DFT results

formula  case  theory  remark  isotropic ²⁹Si hyperfine parameter A_iso [MHz]  ²⁹Si dipolar hyperfine coupling T (A∥ = a_iso + 2T) [MHz]
silicon-I  substitutional zinc neighboring substitutional tin, charge -1, spin 1/2, about C3v symmetry, nucleus: Si with 4 Si at 2.35 to 2.36 Å, 7.67 Å from the atom with the most spin, mean of 3 alike  HSE06  the isotropic part lacks core polarization  -9.13  -1.77